DFT results

r²SCAN gives Ca/Si co-substituted wurtzite GaN with cation-site fractions of 8.33% Ca and 8.33% Si ((0001)-oriented film at +2% biaxial strain, single Ga₄₀Ca₄Si₄N₄₈ special quasirandom structure) (remark: not checked against measurements) an electromechanical coupling kt² of 3.5 %. r²SCAN+rVV10 gives Zn/W co-substituted wurtzite AlN with cation-site fractions of 6.25% Zn and 2.08% W (zero stress, one Al₄₄Zn₃WN₄₈ special quasirandom structure (SQS)) (remark: this method missed its lab check) an electromechanical coupling kt² of 7.0 %.